PBEsol run on CoFe (Pmm2), -2% biaxial strain in the (001) plane finished: maximum distance from Co to its first-shell neighbors = 2.445 Å, (001) out-of-plane strain = 1.435 %
LDA run on CaCo₂O₄ (No. 63), -0.75% biaxial strain in the (001) plane finished: maximum distance from Co to its first-shell neighbors = 2.041 Å, (001) out-of-plane strain = 0.689 %
r²SCAN run on Ti₂TaCo₃ (No. 8), -1.6% uniaxial strain along [001] finished: maximum distance from Co to its first-shell neighbors = 2.930 Å, mean transverse strain ε_trans = 0.688 %
PBE run on Co₃NiB₂ (No. 42), +0.75% uniaxial strain along [010] finished: maximum distance from Co to its first-shell neighbors = 2.682 Å, mean transverse strain ε_trans = -0.253 %
PBEsol run on LaCoO₃ (No. 74), -4.5% biaxial strain in the (010) plane finished: maximum distance from Co to its first-shell neighbors = 2.017 Å, (010) out-of-plane strain = 5.618 %
PBE run on Fe3Co2Pt (Imma), -0.5% biaxial strain in the (001) plane finished: maximum distance from Co to its first-shell neighbors = 2.821 Å, (001) out-of-plane strain = 0.516 %
PBE run on Ce₂CoAgIn (No. 26), -1% biaxial strain in the (100) plane finished: maximum distance from Co to its first-shell neighbors = 2.834 Å, (100) out-of-plane strain = 1.218 %